Compound & Space group & Case & Method & Remark & Result \\
\hline
Pr2O3 & Ia-3 & at 600 K & r²SCAN & - & median phonon MFP for thermal transport 64 nm; median velocity of the phonons responsible for heat conduction 2.7 km s⁻¹; median phonon scattering time for heat-carrying modes 18 ps \\
X2-scandium monosilicate & - & - & r²SCAN & - & cell volume per atom 11.7 A^3/atom \\
RbLuS$_2$O$_8$ & P2/c, monoclinic & - & r²SCAN & - & optical dielectric constant 2.57; lattice contribution to the permittivity ε$_{latt}$ 3.90; real part of the refractive index 1.60; optical birefringence 0.075; optical reflectivity at photon energies below E$_g$ 0.054; optical polarizability 13.9 Å³ per formula unit \\
L10 CuNi & - & 300 K & r²SCAN & metallic, and in good metals electrons carry most of the heat; the lattice part leaves out scattering by electrons, so may be too high & lattice heat conductivity 22 W/(m·K); lattice thermal conductivity κ$_{pure}$ of isotopically pure material 24 W/(m·K); κ$_{lat}$ (grain size 100 nm) 19 W/(m·K); lattice thermal diffusivity (D$_{lat}$) 6.3 mm²/s; heat capacity at constant volume (C$_v$) 3.52 MJ/(m³ K); anharmonic linewidth/frequency (heat-capacity-weighted, %) 1.1 \\
VMgSrF$_6$ & P-31c, trigonal & - & r²SCAN+U & - & F$_{vib}$ including zero-point energy at 50 K 50 meV/atom; F$_{vib}$ including zero-point energy at 100 K 48 meV/atom; F$_{vib}$ including zero-point energy at 200 K 36 meV/atom; F$_{vib}$ including zero-point energy at 298 K 15 meV/atom; F$_{vib}$ including zero-point energy at 600 K -88 meV/atom; F$_{vib}$ including zero-point energy at 1000 K -282 meV/atom \\
Ga$_2$AgAsSe$_2$ & I-4m2, tetragonal & holes & HSE06+SOC & - & (PF/τ)_max (300 K, abs(S) ≥ 100 μV/K) 8.1 ×10¹⁰ W/(m K² s) \\
B19 IrW & - & - & r²SCAN & - & DOS at E$_F$ with SOC 0.58 per eV per atom; E$_{coh}$ with spin-orbit coupling 7.29 eV/atom \\
chalcopyrite zinc tin nitride & I-42d, tetragonal & - & r²SCAN+SOC & The undoped crystal's own electrons and holes change the coefficient by 10 μV/K or more up to 10¹⁹ per cm³ at 600 K and up to 10²⁰ at 900 K, and the second set's often at heavier doping and lower temperature too. Those values, of which some even have their sign reversed, hang on the gap, and on giving electrons and holes the same relaxation time. r2SCAN usually makes a gap too narrow. HSE06 gives these bands a gap of 1.18 eV & intrinsic Seebeck coefficient along the a axis at 300 K -515 μV K⁻¹; intrinsic Seebeck coefficient along the a axis at 600 K -226 μV K⁻¹; intrinsic Seebeck coefficient along the a axis at 900 K -143 μV K⁻¹; undoped c-axis Seebeck coefficient at 300 K -510 μV K⁻¹; undoped c-axis Seebeck coefficient at 600 K -223 μV K⁻¹; undoped c-axis Seebeck coefficient at 900 K -140 μV K⁻¹ \\
MnCaGe & P4/nmm, tetragonal & - & r²SCAN+U and HSE06 & - & wavenumber ν̃ of the most intense IR line 188 cm⁻¹; absolute infrared intensity of the most intense band 355 km/mol; total integrated IR intensity 915 km/mol; largest ω$_{LO}$ among the polar modes 230 cm⁻¹ \\
Ga$_3$O$_7$As & R3m, rhombohedral & - & r²SCAN & signs depend on the cell's orientation & piezoelectric coefficient d$_{15}$ 3.4 pC/N; piezoelectric coefficient d$_{22}$ 3.3 pC/N; piezoelectric coefficient d$_{31}$ 0.2 pC/N; piezoelectric coefficient d$_{33}$ 2.4 pC/N \\
InMnBiO$_6$ & P-31c, trigonal & - & r²SCAN+U and HSE06 & - & largest ω$_{LO}$ among the polar modes 677 cm⁻¹ \\
SrCaTi2O6 & Pmc21 & - & r²SCAN & - & maximum thickness-shear electromechanical coupling coefficient k² 36.4 %; maximum clamped-film piezoelectric constant e$_{31}$,f 5.42 C/m²; maximum harvesting FOM (e$_{31}$,f)²/(ε_0ε_r) 22.6 GPa \\
MgCu$_2$SiTe$_3$S & Cm, monoclinic & - & r²SCAN+rVV10 & - & mean Cu on-site force constant 66 N/m; mean Mg on-site force constant 81 N/m; mean Si on-site force constant 197 N/m; mean Te on-site force constant 131 N/m; mean S on-site force constant 149 N/m \\
RbHgF5 & C2/m & - & r²SCAN & - & rms vibrational amplitude of F in the a direction at 298 K 0.191 angstrom; F rms displacement from equilibrium along b, ⟨u_b²⟩^(1/2), at 298 K 0.204 angstrom; root mean square atomic displacement (F, ∥ c, 298 K) 0.187 angstrom \\
InKTe$_2$ & I4/mcm, tetragonal & - & r²SCAN+rVV10 & - & root mean square atomic displacement (K, ∥ c, 298 K) 0.148 angstrom; root mean square atomic displacement (K, ⊥ c, 298 K) 0.170 angstrom; root mean square atomic displacement (In, ∥ c, 298 K) 0.106 angstrom; root mean square atomic displacement (In, ⊥ c, 298 K) 0.144 angstrom; root mean square atomic displacement (Te, ∥ c, 298 K) 0.125 angstrom; root mean square atomic displacement (Te, ⊥ c, 298 K) 0.134 angstrom \\
Ta3CoAl2C & Fd-3m & - & r²SCAN & - & ħΩ_p 2.4 eV; v$_F$,rms 0.30 ×10⁶ m/s; logarithmic average phonon frequency ω$_{log}$ 20 meV; Allen–Dynes root-mean-square phonon frequency ω$_2$ 32 meV; λ⟨(ħω)²⟩ 270 meV²; phonon energy at 50% of the integrated e-ph coupling strength λ 17 meV \\